With optB88-vdW//r²SCAN+rVV10, we obtain for the reaction Ru(EtCp)2 → C14H17Ru* + H* (by C-H scission; Ru(EtCp)2 = bis(ethylcyclopentadienyl)ruthenium) at a full inhibitor layer of acetic acid (bound by AcOH + OH* → C2H3O2* + H2O; 4.1 per nm²), less one molecule per cell, on amorphous MoO3 with 4.1 OH per nm² (a model of molybdenum's native oxide) (1.46 nm² cell) (remark: not checked against measurements; a structure isn't fully relaxed; one patch of a glass that a learned potential made; the reference layer relaxed to a lower form) a reaction energy before product desorption, relative to the separated reactants of -0.39 eV. With transition-state theory on rev-vdW-DF2//r²SCAN+rVV10, we obtain for Mo(CO)6 adsorbed on GaN(0001), with OH on three in four of the top Ga atoms and H2O on the rest (1.05 nm² cell, gas at 10 Pa) (remark: not checked against measurements; the polar slab has an unscreened field; the slab has a lower form) a log10 of the fractional coverage of physisorbed or chemisorbed intact molecules in equilibrium with the gas at 250 °C, not counting reactions of -10.3. Calculations on the reaction [C2H5S]* + Mo(CO)6 → [C2H5S]Mo(CO)5* + CO at a full inhibitor layer of diethyl sulfide (bound by Et2S → C2H5S* + C2H5*; 2.2 per nm²), less one molecule per cell, on bare TiN(100) (1.78 nm² cell, gas at 10 Pa) with transition-state theory on r²SCAN+rVV10 (remark: not checked against measurements; an unconfirmed saddle; with estimated vibrations) yield a log10(net TOF / s⁻¹) at 150 °C, without competing reactions of -2.8, a log10(net TOF / s⁻¹) at 250 °C, without competing reactions of -2.4 and a log10(net TOF / s⁻¹) at 350 °C, without competing reactions of -2.3. With r²SCAN+rVV10, we obtain for the reaction Ru(EtCp)2 → C14H17Ru* + H* (by C-H scission; Ru(EtCp)2 = bis(ethylcyclopentadienyl)ruthenium) at a full inhibitor layer of benzoic acid (bound by PhCOOH → C7H5O2* + ½ H2; 1.9 per nm²), less one molecule per cell, on Ru(0001) (clean surface) (slab cell with a surface area of 1.57 nm²) (remark: not checked against measurements; an unconfirmed saddle; the inhibitors move aside, over an unknown barrier) a TS energy relative to separated reactants of -1.59 eV, a surface reaction barrier starting from the adsorbed state of 0.94 eV and a shift of the transition-state energy by the inhibitor, inhibited less uninhibited surface, each at its best site of 0.70 eV. With optB88-vdW//r²SCAN+rVV10, we obtain for the reaction Ge-H* + MoF6 → Ge-F* + MoHF5 on H-passivated Ge(100)-2×1 with each dimer atom bonded to one H (slab cell with a surface area of 1.28 nm²) (remark: r2SCAN+rVV10 missed its lab check on barriers; a higher saddle may lie on the way; the path was followed in a higher electronic state) a TS energy relative to separated reactants of 0.22 eV. Calculations on the reaction Mo(PhEt)2 → C16H19Mo* + H* (by C-H scission; Mo(PhEt)2 = bis(ethylbenzene)molybdenum) at a full inhibitor layer of aniline (bound by aniline → C6H6N* + ½ H2; 2.7 per nm²) on W(110) (clean surface) (slab cell with a surface area of 1.48 nm²) with optB88-vdW//r²SCAN+rVV10 (remark: not checked against measurements) yield a surface reaction barrier starting from the adsorbed state of 1.45 eV. Calculations on the reaction MoO2Cl2 → MoOCl2(H)* + O* (in which the surface's Si-Ge bond parts, with what it took from the surface in brackets) at a full inhibitor layer of (dimethylamino)trimethylsilane (bound by SiMe3(NMe2) + H* → SiC3H9* + C2H7N; 3.3 per nm²), less one molecule per cell, on Si0.5Ge0.5(100), with OH on each dimer's Si and H on its Ge, on alternate sides of the row (1.22 nm² cell, gas at 10 Pa) with transition-state theory on r²SCAN+rVV10 (remark: not checked against measurements; a structure isn't fully relaxed; from a constrained structure, not a true saddle; one random arrangement of the alloy; with estimated vibrations) yield a base-10 logarithm of the Arrhenius A factor for reaction from the adsorbed precursor state in s⁻¹ at 400 °C of 12.7 and a log10(k/s⁻¹) from the adsorbed state at 400 °C of 2.6. With optB88-vdW//r²SCAN+rVV10, we obtain for the reaction [C4H9S]* + MoO2Cl2 → Cl* + [C4H9S]MoO2Cl at a full inhibitor layer of butanethiol (bound by BuSH + F* → C4H9S* + HF; 4.2 per nm²), less one molecule per cell, on amorphous HfO2 with 6.7 F per nm² (1.19 nm² cell) (remark: not checked against measurements; from a constrained structure, not a true saddle; one patch of a glass that a learned potential made; the slab has a lower form; the true top may be higher) a TS energy relative to separated reactants of -0.42 eV and a surface reaction barrier starting from the adsorbed state of 0.67 eV. With transition-state theory on optB88-vdW//r²SCAN+rVV10, we obtain for the reaction Ru(EtCp)2 → C14H17Ru* + H* (by C-H scission, and then H2O leaves to the gas; Ru(EtCp)2 = bis(ethylcyclopentadienyl)ruthenium) at a full inhibitor layer of pyridine (bound by pyridine → pyridine*; 1.9 per nm²) on disordered RuO2 layer on Ru(0001), with 3.8 OH per nm² (a model of ruthenium's native oxide) (supercell area 1.57 nm², p_gas = 10 Pa) (remark: not checked against measurements; its electronic state is in doubt; one patch of a glass that a learned potential made; the reference layer relaxed to a lower form; with estimated vibrations) a log10(net TOF / s⁻¹) at 150 °C, without competing reactions of -3.8, a log10(net TOF / s⁻¹) at 250 °C, without competing reactions of -2.4 and a log10(net TOF / s⁻¹) at 350 °C, without competing reactions of -2.2. With HSE06-D3(BJ)//r²SCAN+rVV10, we obtain for the reaction MoOF3* + H2 → MoHF3(OH)* on hydroxylated monoclinic ZrO2 (-111) surface, 4.5 bridging OH/nm², with the reaction product of O-H* + MoOF4 → O-MoOF3* + HF (slab cell with a surface area of 1.33 nm²) (remark: not checked against measurements) a TS energy relative to separated reactants of 1.31 eV and a reaction energy before product desorption, relative to the separated reactants of 0.02 eV. Calculations on the reaction O-[C3H9Si]* + Ru(EtCp)2 → O-Ru(EtCp)* + [C3H9Si]EtCp (Ru(EtCp)2 = bis(ethylcyclopentadienyl)ruthenium) at a full inhibitor layer of (dimethylamino)trimethylsilane (bound by SiMe3(NMe2) + H* → SiC3H9* + C2H7N; 2.3 per nm²), less one molecule per cell, on hydroxylated rutile SnO2(110), with 4.7 terminal OH and 4.7 bridging OH per nm² (supercell area 1.29 nm², p_gas = 10 Pa) with transition-state theory on optB88-vdW//r²SCAN+rVV10 (remark: not checked against measurements; a higher saddle may lie on the way; a product has no bond to the surface, and might desorb; from a constrained structure, not a true saddle; may be too low, as electrons probably enter the slab's coarsely sampled conduction band; other bonds change too; sensitive to the slab's thickness; the true top may be higher; with estimated vibrations) yield a log10(net TOF / s⁻¹) at 150 °C, without competing reactions of -42.0, a log10(net TOF / s⁻¹) at 250 °C, without competing reactions of -32.9 and a log10(net TOF / s⁻¹) at 350 °C, without competing reactions of -27.1. With transition-state theory on HSE06-D3(BJ)//r²SCAN+rVV10, we obtain for the reaction N-H* + Hf(NMe2)4 → N-Hf(NMe2)3* + HNMe2 (Hf(NMe2)4 = tetrakis(dimethylamido)hafnium) at a full inhibitor layer of octylphosphonic acid (bound by OctPO3H2 + NH2* → PC8H18O3* + NH3; 4.3 per nm²) on a-Si3N4 with 4.3 NH2/nm² and 4.3 NH/nm² (supercell area 1.16 nm², p_gas = 10 Pa) (remark: not checked against measurements; from a constrained structure, not a true saddle; its edge-sharing tetrahedra may be unusually reactive; one patch of a glass that a learned potential made; other bonds change too; the final products' energy is unknown; the slab has a lower form; with estimated vibrations) a log10(net TOF / s⁻¹) at 150 °C, without competing reactions of -152.1, a log10(net TOF / s⁻¹) at 250 °C, without competing reactions of -124.3 and a log10(net TOF / s⁻¹) at 350 °C, without competing reactions of -105.4. Calculations on the reaction [C4H10O3P]* + Mo(PhEt)2 → [C4H10O3P]Mo(PhEt)* + PhEt (Mo(PhEt)2 = bis(ethylbenzene)molybdenum) at a full inhibitor layer of butylphosphonic acid (bound by BuPO3H2 → PC4H10O3* + ½ H2; 5.9 per nm²), less one molecule per cell, on bare Mo(110) (1.54 nm² cell, gas at 10 Pa) with transition-state theory on rev-vdW-DF2//r²SCAN+rVV10 (remark: not checked against measurements; from a constrained structure, not a true saddle; its electronic state is in doubt; the reference layer relaxed to a lower form; with estimated vibrations) yield a log10(k/s⁻¹) from the adsorbed state at 250 °C of -38.7. Calculations on the reaction Hf(NMe2)4 → Hf(NMe2)3* + NMe2* (Hf(NMe2)4 = tetrakis(dimethylamido)hafnium) at a full inhibitor layer of isopropanol (bound by iPrOH → C3H7O* + ½ H2; 3.4 per nm²) on Cu(111) (clean surface) (slab cell with a surface area of 1.48 nm²) with optB88-vdW//r²SCAN+rVV10 (remark: not checked against measurements; the inhibitors move aside, over an unknown barrier) yield a reaction energy before product desorption, relative to the separated reactants of 1.26 eV. Calculations on the reaction Ru(chd)(CO)2* + H2 → Ru(chd)(CO)2(H2) (which leaves the surface) on Ru(chd)(CO)2*-decorated amorphous Al2O3 (7.2 OH per nm²), made by Ru(chd)(CO)3 → Ru(chd)(CO)2* + CO (supercell area 1.11 nm², p_gas = 10 Pa) with transition-state theory on ωB97M-V//r²SCAN+rVV10 (remark: not checked against measurements; one patch of a glass that a learned potential made; the slab has a lower form) yield an Arrhenius desorption energy E_des of the gaseous product, T = 250 °C of 0.73 eV and a log10 k in s⁻¹ for the product desorption step at 250 °C of 10.4. With transition-state theory on rev-vdW-DF2//r²SCAN+rVV10, we obtain for the reaction [C4H9S]* + HfCl4 → Cl* + [C4H9S]HfCl3 at a full inhibitor layer of butanethiol (bound by BuSH → C4H9S* + ½ H2; 7.0 per nm²) on bare Rh(111) (0.99 nm² cell, gas at 10 Pa) (remark: not checked against measurements; an inhibitor lifts off the surface, over an unknown barrier; from a constrained structure, not a true saddle; its electronic state is in doubt; r2SCAN+rVV10's magnetism here may be an artefact; with estimated vibrations) an Arrhenius activation energy of the reaction from the adsorbed state at 250 °C of 3.77 eV, a log10(k/s⁻¹) from the adsorbed state at 250 °C of -24.2 and a log10 of the probability of reaction per gas-surface collision at 250 °C of -39.6. Calculations on the reaction MoCl5 → MoCl5* (between the inhibitors) at a full inhibitor layer of butanal (bound by butanal → C4H7O* + ½ H2; 6.1 per nm²), less one molecule per cell, on Co(0001) (clean surface) (slab cell with a surface area of 1.47 nm²) with r²SCAN+rVV10 (remark: not checked against measurements; the inhibitors move aside, over an unknown barrier; the reference layer relaxed to a lower form; the top may be a constrained point on the way into the layer) yield a TS energy relative to separated reactants of -0.90 eV. Calculations on the reaction RuH(chd)(CO)2* + H2 → RuH(chd)(CO)(H2)* + CO on Si(100)-(2×1), with one H on each dimer atom, carrying the product of Ru(chd)(CO)3 → Ru(chd)(CO)2* + CO (slab cell with a surface area of 1.18 nm²) with rev-vdW-DF2//r²SCAN+rVV10 (remark: not checked against measurements; other bonds change too) yield a reaction energy before product desorption, relative to the separated reactants of 1.33 eV, a net reaction energy with reactants and products at infinite separation of 1.48 eV and an energy required to desorb the gaseous product of 0.14 eV. With transition-state theory on optB88-vdW//r²SCAN+rVV10 (no better than guessing on published processes), we obtain for the initial uptake of triisobutylaluminium with no inhibitor on clean copper (111) versus OH-terminated amorphous SiO2 (4.1 OH/nm²) (partial pressure of the precursor: 10 Pa) (remark: r2SCAN+rVV10 missed its lab check on sticking probabilities; first steps on ideal surfaces, not a film's selectivity; one patch of a glass that a learned potential made; the slab has a lower form; this approach missed its lab check on selectivity; uptake on Cu(111) may be too high) a log10 of the ratio of the uptake rate on Cu(111) to that on SiO2 at 150 °C of 0.0, a log10 of the ratio of the uptake rate on Cu(111) to that on SiO2 at 250 °C of 0.0 and a log10 of the ratio of the uptake rate on Cu(111) to that on SiO2 at 350 °C of -0.3. With transition-state theory on ωB97M-V//r²SCAN+rVV10, we obtain for the reaction MoO2(acac)* + H2 → MoHO(OH)(acac)* on product state of O-H* + MoO2(acac)2 → O-MoO2(acac)* + Hacac on a-Ta2O5 at 4.7 OH nm⁻² (supercell area 1.27 nm², p_gas = 10 Pa) (remark: not checked against measurements; one patch of a glass that a learned potential made; the precursor's own reaction is doubtful; the product can fall back, so it assumes a further step that takes 1 s; the reference surface relaxed to a lower form; the slab has a lower form; with estimated vibrations) a log10(net TOF / s⁻¹) at 150 °C, without competing reactions of -19.8, a log10(net TOF / s⁻¹) at 250 °C, without competing reactions of -18.2, a log10(net TOF / s⁻¹) at 350 °C, without competing reactions of -17.1 and a log10(net TOF / s⁻¹) at 450 °C, without competing reactions of -16.3. Calculations on tris(tert-butoxy)(hydroxy)silane adsorbed on a full inhibitor layer of (dimethylamino)trimethylsilane (bound by SiMe3(NMe2) + H* → SiC3H9* + C2H7N; 0.7 per nm²) on SiOCH, modeled as methylated amorphous SiO2 with 2.8 Si-CH3 and 1.4 OH per nm² (slab cell with a surface area of 1.45 nm²) with rev-vdW-DF2//r²SCAN+rVV10 (remark: not checked against measurements; one patch of a glass that a learned potential made; the slab may have a lower form) yield an E_ads of the molecule (negative = bound) of -0.87 eV. With transition-state theory on r²SCAN+rVV10, we obtain for H2O adsorbed on a full inhibitor layer of ethanol (bound by EtOH → C2H5O* + H*; 5.1 per nm²) on clean (001) surface of C54-TiSi2 (slab cell with a surface area of 1.57 nm²) (remark: this method missed its lab check on layers' densities and losses; the reference surface relaxed to a lower form; the slab has a lower form) a molecular desorption activation energy from the local Arrhenius slope at 250 °C of 0.36 eV, a log10 of the pre-exponential factor for molecular desorption in s⁻¹ at 250 °C of 15.6, a log10(k_des/s⁻¹) for molecular desorption at 150 °C of 11.3, a log10(k_des/s⁻¹) for molecular desorption at 250 °C of 12.1, a log10(k_des/s⁻¹) for molecular desorption at 350 °C of 12.7 and a log10(k_des/s⁻¹) for molecular desorption at 450 °C of 13.0. With rev-vdW-DF2//r²SCAN+rVV10, we obtain for the reaction Ru(EtCp)2 → Ru(EtCp)* + EtCp* (Ru(EtCp)2 = bis(ethylcyclopentadienyl)ruthenium) at a full inhibitor layer of aniline (bound by aniline + OH* → C6H6N* + H2O; 4.9 per nm²), less one molecule per cell, on hydroxylated (0001) surface of wurtzite ZnO with 5.6 bridging OH groups per nm² (slab cell with a surface area of 1.44 nm²) (remark: not checked against measurements; a structure isn't fully relaxed; a surface atom is drawn up, over an unknown barrier; from a constrained structure, not a true saddle; the polar slab has an unscreened field) a TS energy relative to separated reactants of 8.18 eV, a surface reaction barrier starting from the adsorbed state of 8.77 eV and a shift of the transition-state energy by the inhibitor, inhibited less uninhibited surface, each at its best site of 7.40 eV. Calculations on the reaction Ru(EtCp)2 → C14H17Ru* + H* (by C-H scission, with the H going to the surface's N; Ru(EtCp)2 = bis(ethylcyclopentadienyl)ruthenium) on distorted cubic TaN(100), bare (slab cell with a surface area of 1.54 nm²) with rev-vdW-DF2//r²SCAN+rVV10 (remark: r2SCAN+rVV10 missed its lab check on barriers; a structure isn't fully relaxed; its electronic state is in doubt; the ideal slab's distortion is peculiar to this cell) yield a surface reaction barrier starting from the adsorbed state of 1.36 eV and a TS energy relative to separated reactants of 0.46 eV. With transition-state theory on r²SCAN+rVV10, we obtain for HfCl4 adsorbed on a full inhibitor layer of bis(dimethylamino)dimethylsilane (bound by SiMe2(NMe2)2 + H* → SiC4H12N* + C2H7N; 1.4 per nm²), less one molecule per cell, on Cu2O(100) with 5.6 bridging OH per nm² (a model of copper's native oxide) (1.43 nm² cell) (remark: not checked against measurements; with estimated vibrations) a molecular desorption activation energy from the local Arrhenius slope at 250 °C of 1.86 eV, a log10 of the pre-exponential factor for molecular desorption in s⁻¹ at 250 °C of 17.1, a log10(k_des/s⁻¹) for molecular desorption at 150 °C of -5.1, a log10(k_des/s⁻¹) for molecular desorption at 250 °C of -0.8 and a log10(k_des/s⁻¹) for molecular desorption at 350 °C of 2.0. Calculations on the reaction O-H* + Hf(NMe2)4 → O-Hf(NMe2)3* + HNMe2 (Hf(NMe2)4 = tetrakis(dimethylamido)hafnium) at a full inhibitor layer of (dimethylamino)trimethylsilane (bound by SiMe3(NMe2) + H* → SiC3H9* + C2H7N; 2.5 per nm²) on amorphous Si2N2O (1.7 NH2/nm², 3.4 OH/nm², 3.4 NH/nm²) (supercell area 1.18 nm², p_gas = 10 Pa) with transition-state theory on rev-vdW-DF2//r²SCAN+rVV10 (remark: not checked against measurements; from a constrained structure, not a true saddle; its edge-sharing tetrahedra may be unusually reactive; one patch of a glass that a learned potential made; the slab has a lower form; with estimated vibrations) yield a log10(k/s⁻¹) from the adsorbed state at 250 °C of -36.7. Calculations on HfCl4 adsorbed on a full inhibitor layer of (dimethylamino)trimethylsilane (bound by SiMe3(NMe2) → SiC5H14N* + ½ H2; 2.0 per nm²) on bare tetragonal W2N(001), of the β-Mo2N type (1.46 nm² cell) with r²SCAN+rVV10 (remark: its electronic state is in doubt; the slab has a lower form) yield a shortest adsorbate–surface Cl–W distance (Cl of the adsorbate, W of the surface) of 2.48 angstrom. With transition-state theory on r²SCAN+rVV10, we obtain for the reaction Hf(NEtMe)4 → Hf(NEtMe)3* + NEtMe* (with further changes of bonds; Hf(NEtMe)4 = tetrakis(ethylmethylamido)hafnium) on clean (010) surface of orthorhombic NiSi (Pnma, b < a and b < c) (supercell area 2.26 nm², p_gas = 10 Pa) (remark: this method missed its lab check on sticking probabilities; other bonds change too; the product can fall back, so it assumes a further step that takes 1 s; the saddle may be that of another motion; the slab has a lower form; with estimated vibrations) a log10(net TOF / s⁻¹) at 150 °C, without competing reactions of -10.4, a log10(net TOF / s⁻¹) at 250 °C, without competing reactions of -8.3, a log10(net TOF / s⁻¹) at 350 °C, without competing reactions of -6.8 and a log10(net TOF / s⁻¹) at 450 °C, without competing reactions of -6.0.